Computed values

HISS gives O interstitial defect in a low-density amorphous InGaZnO4 network (5.53 g cm⁻³) (at a site where it rests at charge 0 as a peroxide ion, with O bonded to Ga at 1.86 Å, and O bonded to Zn at 2.12 Å, Zn at 2.14 Å, In at 2.22 Å, Fermi level at the conduction band minimum, against ½O2) (remark: a learned potential made the glass; not checked against measurements, and a related check on crystals missed; one site in one model) an E^f (q = 0) of 0.61 eV and an E^f (q = -2) of -1.41 eV.